Within DFT-r2SCAN, the (010) surface of NiCu5Al6 (Cmmm) (18.5 Å film) is found to have a mean distance to the closest neighbouring atom of 2.517 angstrom, a film thickness measured between the outermost atomic centers of 16.92 angstrom and a shortest nearest-neighbor distance of 2.444 angstrom.
Within DFT-HSE06, ordered Hg0.5Zn0.5Te(100) (Pna2_1) (d_slab = 3.8 Å) is found to have a mean distance to the closest neighbouring atom of 2.640 angstrom, a film thickness measured between the outermost atomic centers of 2.108 angstrom and a shortest nearest-neighbor distance of 2.596 angstrom.
Within DFT-r2SCAN, Au2 Ni4 Sn7(100) (C2/m) (d_slab = 19.7 Å) is found to have a mean distance to the closest neighbouring atom of 2.608 angstrom, a film thickness measured between the outermost atomic centers of 18.01 angstrom and a shortest nearest-neighbor distance of 2.522 angstrom.
Within DFT-PBEsol, a (11-20) film of MgZn2P2 (about 8 Å thick (on the ordered crystal's own axes), with Be for the outermost Zn) is found to have a mean distance to the closest neighbouring atom of 2.277 angstrom, a vertical distance between the top and bottom atoms of 5.907 angstrom and a separation between a replacement atom and the closest atom in the rest of the thin film of 2.151 angstrom.
Within r2SCAN+D3(BJ), a nanosheet of ordered ZrSe0.75Te1.25 (Pm) (1 monolayer) is found to have a mean distance to the closest neighbouring atom of 2.776 angstrom, a vertical distance between the top and bottom atoms of 3.697 angstrom, an a-axis lattice constant of 3.919 angstrom and a lattice parameter b of 13.56 angstrom.
Cu2 Pt3(10-10) (P-3m1) (d_slab = 7.0 Å) was studied in DFT-r2SCAN, where its mean distance to the closest neighbouring atom equals 2.553 angstrom, its film thickness measured between the outermost atomic centers equals 6.157 angstrom and its shortest nearest-neighbor distance equals 2.487 angstrom.
A nanosheet of As1 P1 (P2_1/m) (3-layer) was studied in r2SCAN+D3(BJ), where its mean distance to the closest neighbouring atom equals 2.320 angstrom, its vertical distance between the top and bottom atoms equals 10.76 angstrom and its average interlayer spacing equals 4.659 angstrom.
Within DFT-r2SCAN, the (11-20) surface of YRhAl4Ge2 (R-3m) (8.2 Å film) is found to have a mean distance to the closest neighbouring atom of 2.530 angstrom, a film thickness measured between the outermost atomic centers of 6.524 angstrom and a shortest nearest-neighbor distance of 2.421 angstrom.
Within DFT-PBEsol, Ba2 Cu3 O2 Se2(100) (I4/mmm) (d_slab = 6.0 Å) is found to have a mean distance to the closest neighbouring atom of 2.296 angstrom, a film thickness measured between the outermost atomic centers of 4.566 angstrom and a shortest nearest-neighbor distance of 1.927 angstrom.
Within DFT-PBEsol, the (100) surface of MnIr2Co (I-4m2) (5.5 Å film) (remark: doubtful) is found to have a mean distance to the closest neighbouring atom of 2.532 angstrom, a film thickness measured between the outermost atomic centers of 3.752 angstrom and a shortest nearest-neighbor distance of 2.465 angstrom.
Within DFT-r2SCAN, Co2 Sc1(10-10) (P6_3/mmc) (d_slab = 8.2 Å) is found to have a mean distance to the closest neighbouring atom of 2.504 angstrom, a film thickness measured between the outermost atomic centers of 7.171 angstrom and a shortest nearest-neighbor distance of 2.303 angstrom.
Within DFT-HSE06, the (100) surface of YWN3 (Ama2) (5.6 Å film) is found to have a mean distance to the closest neighbouring atom of 1.927 angstrom, a film thickness measured between the outermost atomic centers of 4.019 angstrom and a shortest nearest-neighbor distance of 1.747 angstrom.
Within DFT-r2SCAN, In1 Rh4 Se8(001) (F-43m) (d_slab = 5.3 Å) is found to have a mean distance to the closest neighbouring atom of 2.437 angstrom, a film thickness measured between the outermost atomic centers of 3.222 angstrom and a shortest nearest-neighbor distance of 2.374 angstrom.
A sheet of TiMnSe4 (C2/m) (1 layer) was studied in r2SCAN+rVV10, where its mean distance to the closest neighbouring atom equals 2.502 angstrom, its vertical distance between the top and bottom atoms equals 3.018 angstrom, its a-axis lattice constant equals 3.532 angstrom and its lattice parameter b equals 6.071 angstrom.
Al2 As5 B2 In1(11-20) (R3m) (d_slab = 3.8 Å) was studied in DFT-r2SCAN, where its mean distance to the closest neighbouring atom equals 2.177 angstrom, its film thickness measured between the outermost atomic centers equals 3.052 angstrom and its shortest nearest-neighbor distance equals 1.968 angstrom.
Within HSE06+D3, a nanosheet of F2 O6 P2 Ti1 (P-3m1) (1 monolayer) is found to have a mean distance to the closest neighbouring atom of 1.546 angstrom, a vertical distance between the top and bottom atoms of 6.132 angstrom and an a-axis lattice constant of 5.206 angstrom.
Within DFT-PBEsol, the (100) surface of ErCu2Si2 (I4/mmm) (3.9 Å film) is found to have a mean distance to the closest neighbouring atom of 2.436 angstrom, a film thickness measured between the outermost atomic centers of 2.225 angstrom and a shortest nearest-neighbor distance of 2.325 angstrom.
Al1 Co2 Ru1(110) (Fm-3m) (d_slab = 4.1 Å) was studied in DFT-PBEsol, where its mean distance to the closest neighbouring atom equals 2.392 angstrom, its film thickness measured between the outermost atomic centers equals 2.301 angstrom and its shortest nearest-neighbor distance equals 2.365 angstrom.
The (110) surface of Ta4W3Mo4 (C2/m) (8.9 Å film) was studied in DFT-r2SCAN, where its mean distance to the closest neighbouring atom equals 2.653 angstrom, its film thickness measured between the outermost atomic centers equals 8.028 angstrom and its shortest nearest-neighbor distance equals 2.561 angstrom.
Ag1 K2 Se4 V1(100) (Fddd) (d_slab = 7.3 Å) was studied in DFT-r2SCAN, where its mean distance to the closest neighbouring atom equals 2.604 angstrom, its film thickness measured between the outermost atomic centers equals 7.094 angstrom and its shortest nearest-neighbor distance equals 2.250 angstrom.
Within DFT-HSE06, O12 Y4 Zr3(0001) (R-3) (d_slab = 8.8 Å) is found to have a mean distance to the closest neighbouring atom of 2.078 angstrom, a film thickness measured between the outermost atomic centers of 6.876 angstrom and a shortest nearest-neighbor distance of 2.002 angstrom.
C1 Ge1 Si3(11-20) (R-3m) (d_slab = 7.2 Å) was studied in DFT-r2SCAN, where its mean distance to the closest neighbouring atom equals 2.085 angstrom, its film thickness measured between the outermost atomic centers equals 6.430 angstrom and its shortest nearest-neighbor distance equals 1.334 angstrom.
A (100) film of CuNb2O6 (about 11 Å thick (on the ordered crystal's own axes), with S for the outermost O) was studied in DFT-PBEsol, where its mean distance to the closest neighbouring atom equals 1.920 angstrom, its vertical distance between the top and bottom atoms equals 10.71 angstrom and its separation between a replacement atom and the closest atom in the rest of the thin film equals 2.300 angstrom.
The (100) surface of Hf2IrSi2 (Immm) (3.8 Å film) was studied in DFT-r2SCAN, where its mean distance to the closest neighbouring atom equals 2.543 angstrom, its film thickness measured between the outermost atomic centers equals 2.298 angstrom and its shortest nearest-neighbor distance equals 2.417 angstrom.